Simulation summary

InGaZnO4 in the amorphous phase, O atom (bonded to 1 In, 1 Ga and 1 Zn; 3.46 Å from the defect) at interstitial H (charge -1; as a hydroxyl; nearest metals Zn at 2.4 Å, Ga at 2.6 Å, In at 2.6 Å, In at 2.9 Å and Zn at 3.2 Å) | HSE06 on r²SCAN geometries (remark: such values missed their lab check; a learned potential made the glass; it may ionize in a larger cell; metals trap two of the electrons, and in HSE06 such forms are almost never as stable as charge +1; includes a lasting rearrangement of the glass) | nuclear quadrupole coupling constant C_Q of ¹⁷O: 5.82 MHz